Calculated properties

Task: estimate the PBEsol with a finer k-mesh on r2SCAN+rVV10 geometries result for a shorted capacitor of wurtzite Al0.67Sc0.33N (0001) between Mo(110) electrodes (8 cation planes thick, ordered alloy with zigzag chains of the rarer cation, bcc Mo strained to fit the film, abrupt single-domain model, polarized from bottom to top, with one N vacancy in the layer of cation plane 2 from the bottom, one per 83 Å², neutral cell) (remark: not checked against measurements).
Answer: uncorrected vacancy formation energy referenced to N2 at 0 K 3.96 eV

Task: estimate the HISS result for the point defect Os_In in bixbyite In2O3 in Ia-3 (In site type: 6 × O at mean 2.18 Å, spin polarization 3 μB at q = +2 and 2 μB at q = +1) (remark: such barriers missed their lab check, and real ones can be far lower).
Answer: classical barrier to electron trapping by the defect in charge state +2, from configuration-coordinate curves 0.01 eV and Marcus barrier for conduction-band electron capture by the +2 charge state 0.01 eV

Q: What does DFT (r2SCAN) give for a Zn atom (bonded to 4 O; 2.50 Å from the defect) at interstitial H (charge +1; as a hydroxyl; nearest metals Zn at 2.5 Å, In at 2.6 Å, In at 2.7 Å, In at 3.1 Å and Zn at 3.1 Å) in amorphous In-Zn oxide (In:Zn = 2:1) (remark: such values missed their lab check; a learned potential made the glass; includes a lasting rearrangement of the glass)?
A: The QCC C_Q for Zn-67 is 23.0 MHz and the electric field gradient asymmetry parameter is 0.27.

Task: estimate the r2SCAN with semicore states result for an O atom (bonded to 4 In at 2.13 to 2.30 Å) in amorphous indium gallium oxide with an atomic In:Ga ratio of 3:1 (undefected host, quenched structure no. 5) (remark: such values missed their lab check; a learned potential made the glass).
Answer: ¹⁷O C_Q -2.28 MHz

Task: estimate the r2SCAN+rVV10 result for the band of the antisymmetric C-H stretch of CH3 bonded to Si (the lower in wavenumber of 2 such; 2 modes per cell) at the reacting site after the step O-H* + O-SiMe2(NMe2)* → (O)2SiMe2* + HNMe2 (earlier: SiMe2(NMe2)2 binds at O-H and loses NMe2 as HNMe2) on hydroxyl-terminated α-Al2O3(0001) (15.3 μ-OH/nm²) (slab model with a cell area of 1.4 nm²) (remark: the product may have lower forms).
Answer: ⟨d⟩ of the stretching bonds 1.096 Å and Cartesian interatomic force constant along the bond 29.6 eV/Å²

Task: estimate the hybrid DFT (HSE06) result for Al on Si's site next to B on Si's site in HfSiO4 in I41/amd (charge -1, spin 1/2, about Cs symmetry, nucleus: O with 1 Al at 1.73 Å and 2 Hf at 2.04 to 2.15 Å, 2.77 Å from the atom with the most spin, mean of 2 alike).
Answer: smallest-magnitude principal value of the ¹⁷O hyperfine tensor 0.92 MHz, oxygen-17 hyperfine interaction tensor eigenvalue with the middle absolute value 1.08 MHz, principal component of A(¹⁷O) with the largest absolute value -9.27 MHz and core-polarisation term of the isotropic ¹⁷O HFCC 2.61 MHz

Task: estimate the harmonic transition-state theory on RPBE//rev-vdW-DF2 result for the elementary step Si2H6* → SiH3SiH2* + H* on the Ni/Si-terminated NiSi(111) surface precovered by 0.6 iPr-dad nm⁻² (1.54 nm² cell, iPr-dad: 1,4-diisopropyl-1,4-diazabutadiene).
Answer: log10 of the site-normalized backward rate constant in s⁻¹ at unit coverages, 300 °C 0.2 and log10(reaction probability per collision from the gas) at 300 °C, site blocking by the layer ignored -7.8

Task: estimate the DFT (r2SCAN) result for the recoil ejection of Ge from the surface of Ge(100)-(2×1):H with one H per dimer Ge atom (Ge launched straight out along the surface normal, 4×Ge-Ge bonds, 2.72 Å under the highest atom, A = 1.28 nm², T = 0 K) (remark: this method missed its lab check on differences between elements' cohesive energies).
Answer: E_removal (neutral Ge to infinite separation, unrelaxed) 7.62 eV

Q: What does r2SCAN ΔSCF give for an O atom (neighbours Ga at 1.80 Å (which has 4 O), In at 2.10 Å (5 O), In at 2.16 Å (6 O)) in amorphous In-Ga-Zn oxide (In:Ga:Zn = 3:2:1) (defect-free, quenched sample 6) (remark: not checked against measurements; a learned potential made the glass)?
A: The ΔBE(O 1s) relative to the O mean in the defect-free film is 0.18 eV.

Q: What does ωB97M-V/SMD//B3LYP-D4 give for the cleavage by HF jointly with H3O⁺ in water of the Si-O bond linking SiH(CH3)2 and OSiH3 in a cluster model of a silylated oxide or low-k film (3 extra explicit H2O, [preassociated etchant] = 1 M, direct route, no adduct) (remark: this method missed its lab check; the change with temperature is unreliable)?
A: The effective activation Gibbs energy at 80 °C (maximum rise above the lowest preceding minimum, reactants included) is 80.1 kJ mol⁻¹ and the log₁₀(k_TST/s⁻¹) per bond (80 °C, [preassociated etchant] = 1 M) is 1.0.

Task: estimate the optB88-vdW//rev-vdW-DF2 result for the elementary step ZrF4(ads) + H(ads) → ZrF3(ads) + HF(ads) on D023-ZrAl3(110) (Al termination) (remark: the same calculation in rev-vdW-DF2 missed its lab check; a lower minimum lies just before the saddle).
Answer: activation energy E_a (reference: reactants adsorbed separately) 3.22 eV

Q: What does ωB97M-V//ωB97X-D3(BJ) give for the gas-phase abstraction reaction of O atoms with RhH(PF3)4 to give Rh(PF3)4 and OH (remark: this method missed its lab check on transition metals' reaction enthalpies)?
A: The ΔH_rxn at 298 K is -111.2 kJ mol⁻¹, the Gibbs free energy change for the reaction at 100 °C and 1 bar is -126.7 kJ mol⁻¹, the Gibbs free energy change for the reaction at 200 °C and 1 bar is -130.7 kJ mol⁻¹, the Gibbs free energy change for the reaction at 300 °C and 1 bar is -134.7 kJ mol⁻¹ and the Gibbs free energy change for the reaction at 400 °C and 1 bar is -138.6 kJ mol⁻¹.

Q: What does LAK on r2SCAN geometries give for an In atom (bonded to 7 O; 3.54 Å from the defect) at interstitial H (charge -1; as H on metal; nearest metals In at 2.0 Å, In at 2.0 Å, Ga at 3.0 Å, Ga at 3.2 Å and In at 3.5 Å) in amorphous In-Ga oxide (In:Ga = 2:1) (remark: such values missed their lab check, which had only other elements; a learned potential made the glass; usually not the lowest form at this charge; includes a lasting rearrangement of the glass)?
A: The ¹¹⁵In quadrupolar coupling constant C_Q is 145 MHz.

Task: estimate the r2SCAN molecular dynamics result for the recoil ejection of Cl from the surface of HCl-dosed clean amorphous InGaZnO4, 6.0 HCl/nm² (5.093 eV primary knock-on atom Cl, 0.59 Å deeper than the outermost atom, 1 Cl–Zn bond to the slab, directed along the normal toward vacuum, 1.16 nm² cell, 0 K, one simulation) (remark: a learned potential made the glass).
Answer: net upward shift of the chlorine atom 10.3 fs into the trajectory 0.53 Å, net upward shift of the chlorine atom 20.8 fs into the trajectory 1.03 Å, net upward shift of the chlorine atom 32.8 fs into the trajectory 1.54 Å, net upward shift of the chlorine atom 46.3 fs into the trajectory 2.03 Å, net upward shift of the chlorine atom 62.8 fs into the trajectory 2.54 Å and net upward shift of the chlorine atom 80.8 fs into the trajectory 3.01 Å

Task: estimate the RPBE on rescaled r2SCAN geometries result for the Mn_Cu-C_i pair in tetragonal CuAl2 in I4/mcm (θ phase, supercell of 96 sites, pair separation 2.15 Å, 2 common host neighbours, C coordinated by 4 Al) (remark: not checked against measurements; the functionals find different magnetic states).
Answer: binding energy E_b (positive values indicate an attractive interaction) 0.336 eV

Task: estimate the DFT (r2SCAN) result for the La_Hf-Y_Hf complex in ordered Hf0.5Zr0.5O2 in Pc (atomically ordered alloy, global-minimum geometry for each charge state q) (remark: the pair may not be bound; not checked against measurements).
Answer: charge-state -2 relaxation volume, Fermi level pinned to the valence band edge 23.3 Å³, relaxation volume ΔV_rel of the -2 charge state, Fermi energy at the conduction band edge 19.2 Å³, biaxial strain coefficient of the formation energy ((001) plane, tensile strain positive) in charge state -2, Fermi energy at the valence-band maximum -381 meV/% and ∂E_form/∂ε for [100] uniaxial loading with free lateral relaxation, tensile strain positive, charge -2, Fermi energy at the VBM -64 meV/%

Q: What does DFT (r2SCAN) give for the point defect He_i in cubic Pt in Fm-3m (another low-energy configuration, He with 6 neighboring Pt, 1.97 Å from the closest Pt site of the perfect crystal) (remark: run without spin, though r2SCAN would give the crystal moments)?
A: The d_min(He-Pt) is 2.15 Å.

Task: estimate the DFT (r2SCAN) result for an extra silver atom in organosilicate glass (SiCOH) with one methyl group per three Si (in the +2 charge state, mean over the most stable site of each cell) (remark: the glass is a bond-switching model).
Answer: Bader effective charge of Ag, positive for electron loss 0.72 e and total magnetization 1 μB

Task: estimate the PBEsol on HSE06 geometries result for an N vacancy (charge +1; 3.9 Å into the GaN from the interface at the Ga face (0001) of GaN; nearest its centre are Ga at 1.9 Å, Ga at 1.9 Å and Ga at 2.0 Å) in a stack of SiO2 on polar-face GaN (remark: atoms' shifts narrowly missed their lab check; one small model of the interface).
Answer: mean defect-induced chemical shift of the gallium 2p binding energy (initial state, 2 atoms at 1.9 Å from the defect centre) 0.90 eV, initial-state contribution to the defect-induced Ga 2p binding-energy shift of an atom 2.0 Å from the defect's center 0.94 eV, initial-state contribution to the defect-induced Ga 2p binding-energy shift of an atom 2.1 Å from the defect's center 1.00 eV, initial-state ΔBE(N 1s) due to the defect (avg. of 2 atoms, lower ΔBE of 2 site types 3.1 Å from defect center) 0.49 eV, defect-induced initial-state N 1s binding-energy shift for one atom 3.1 Å from the defect center (higher-valued of 2 site types at that distance) 0.57 eV and initial-state ΔBE(N 1s) due to the defect (avg. of 6 atoms, lower ΔBE of 2 site types 3.2 Å from defect center) 0.47 eV

Task: estimate the HSE06 on r2SCAN geometries result for an O atom (bonded to 1 In and 2 Ga; 3.26 Å from the defect) at interstitial H (charge -1; as a hydroxyl; nearest metals Ga at 2.5 Å, Ga at 2.6 Å, In at 2.9 Å, In at 3.1 Å and Ga at 3.3 Å) in amorphous indium gallium oxide with an atomic In:Ga ratio of 1:2 (remark: such values missed their lab check; a learned potential made the glass; it may ionize in a larger cell; metals trap two of the electrons, and in HSE06 such forms are almost never as stable as charge +1).
Answer: ¹⁷O C_Q 4.41 MHz

Task: estimate the DFT (r2SCAN) result for a Ga atom (bonded to 4 O; to 5 O without the defect; 2.31 Å from the defect) at an O vacancy with one H 2.2 Å away (charge -1; as H on metal; the missing O was bonded to 1 Ga and 3 Zn; the metals nearest to the vacant site are Zn at 1.5 Å, Zn at 1.9 Å, Zn at 2.1 Å, Ga at 2.3 Å and Ga at 3.4 Å) in amorphous gallium zinc oxide with an atomic Ga:Zn ratio of 1:1 (remark: not checked against measurements; a learned potential made the glass; the structure isn't a minimum in HSE06; metals trap two of the electrons; without the cell's charged background, about 0.2 eV higher per unit of positive charge; with the core hole its sign may differ).
Answer: Ga 1s binding energy shift in the initial-state approximation, relative to the Ga mean in the pristine film 0.19 eV and initial-state contribution to the Ga 1s binding energy shift, referenced to the same atom with no defect present 0.65 eV

Q: What does rev-vdW-DF2 give for SiH2(NEt2)2 adsorbed on bare TiN(111), ending in Ti (coverage 0.68 per nm², reacted: split into SiC8H20N2 (on Ti) and 2 × H (on Ti), 2 Si-H and 1 C-H bonds opened and 1 Si-H bond formed) (remark: the same calculation in r2SCAN+rVV10 missed its lab check; other products may be lower)?
A: The reactive adsorption energy from the gas (negative if exothermic) is -6.23 eV.

Task: estimate the DD-r2SCAN + one-dimensional multiphonon theory with HSE06 coupling result for Se on O's site in monoclinic ZrO2 in P21/c (on the O site with 3 Zr neighbours at a mean 2.09 Å, net spin 1 μB at charge +1 and 0 μB at charge 0) (remark: it has rearranged away from the named sites; one charge is never the lowest (negative U); the host also self-traps holes; from an extrapolated curve; such values missed their lab check badly, and real capture can be far faster).
Answer: hole-capture cross section of the 0 charge state at 300 K, direct multiphonon process 8.3e-22 cm²

Q: What does r2SCAN+rVV10 give for a shorted capacitor of wurtzite AlN (0001) between Pt(111) electrodes (8 cation planes thick, fcc Pt strained to fit the film, single domain, with 1/3 F added for each outermost cation at its top interface, polarized away from the top interface) (remark: the same calculation in HSE06 missed its lab check; an interface reacted)?
A: The conduction-band offset from the electrode Fermi level (P away from the interface) is 3.05 eV, the Φ_n (P pointing toward the interface) is 3.53 eV, the p-type SBH (polarization away from the interface) is 1.89 eV and the Φ_p (P pointing toward the interface) is 1.41 eV.

Task: estimate the hybrid DFT (HSE06) result for Ta,N-codoped monoclinic Hf0.5Zr0.5O2 (P21/c) with Ta on 12.5% of cation sites and N on 6.25% of anion sites (cell and ions relaxed to zero stress, single Hf14Zr14Ta4O60N4 SQS cell) (remark: not checked against measurements).
Answer: computed E_g (counting any defect levels) 4.60 eV

Q: What does optB88-vdW//rev-vdW-DF2 give for the reaction SiH3Cl* → SiH2Cl* + H* on Si-terminated IrSi(011) (axes b < a < c) precovered with 7.6 Si per nm² (1.57 nm² cell) (remark: not checked against measurements)?
A: The reaction energy at infinite separation of the adsorbed species is -0.94 eV.

Q: What does DFT (r2SCAN) give for interstitial O near the a-Al2O3/a-In3GaZn2O8 interface (3.6 Å into the amorphous Al2O3 from interface 1, bonded to 1 Al + 1 In + 1 O at charge +1, bonded to 3 Al at charge -2, Fermi level at the VBM of amorphous In3GaZn2O8, against O2 molecules) (remark: one site in one model; its depth differs with its charge; not checked against measurements)?
A: The E^f (q = +1) is 1.26 eV.

Q: What does r2SCAN on HSE06 geometries give for the Be_B-Va_N complex in hexagonal BN (at the measured lattice, charge +1, spin 1/2, about Cs symmetry, nucleus: B with 3 N at 1.42 to 1.45 Å, 2.53 Å from the atom with the most spin) (remark: this charge is never the stable one; in a test radical the isotropic part was over 25% off the all-electron value)?
A: The ¹¹B isotropic HFCC is 24.9 MHz and the axial part b of the boron-11 hyperfine tensor (where A∥ = a + 2b) is 1.66 MHz.

Q: What does transition-state theory with Eckart tunneling on PBE0-D3(BJ)//ωB97X-D3(BJ) give for the gas-phase insertion reaction of GeH2 with SiCl4 giving GeH2ClSiCl3 (remark: the same calculation in ωB97M-V missed its lab check on rates; may be far slower at low pressure)?
A: The log10 of the bimolecular rate constant in cm³/(molecule·s) at 100 °C (high-pressure limit) is -13.2, the log10 of the bimolecular rate constant in cm³/(molecule·s) at 200 °C (high-pressure limit) is -13.2, the log10 of the bimolecular rate constant in cm³/(molecule·s) at 300 °C (high-pressure limit) is -13.2 and the log10 of the bimolecular rate constant in cm³/(molecule·s) at 400 °C (high-pressure limit) is -13.2.

Q: What does LC-ωPBE-D3(BJ)/SMD//B3LYP-D4 give for the aqueous cleavage of the Ga-O bond of Ga(OH)2(H2O)-OZn(OH)(H2O)2 (a cluster model of an oxide of In, Ga, Zn or Sn, such as IGZO or ITO) by water (hydrolysis in pure water, 3 additional explicit water molecules) (remark: this method missed its lab check; the change with temperature is unreliable; the metal has fewer neighbors than in many solids, so may react far more easily than its film; the metal may hold too few waters; ωB97M-V's barriers on metals are below measured ones; forms with a further bridge, which can be much lower, were left out)?
A: The lg(k/s⁻¹) per bond from Eyring theory in pure H2O at 80 °C is 6.2 and the lg(k/s⁻¹) per bond from Eyring theory in pure H2O at 160 °C is 6.1.

Task: estimate the B2GP-PLYP-D3(BJ)//ωB97X-D3(BJ) result for gaseous TeCl(NiPr2) (name: chloro(diisopropylamido)tellurium) (remark: not checked against measurements; the ion is at best metastable).
Answer: IE_ad 7.53 eV

Q: What does PBE0-D3(BJ)//ωB97X-D3(BJ) give for the product complex of the gas-phase ligand exchange Al(CH3CH(CH3)O)(CH3)2 + GeH4 → AlH(CH3)2 + GeH3OCH(CH3)2 (multiplicity: singlet) (remark: not checked against measurements)?
A: The H_rel (298 K, separated reactants as zero) is 19.5 kJ mol⁻¹.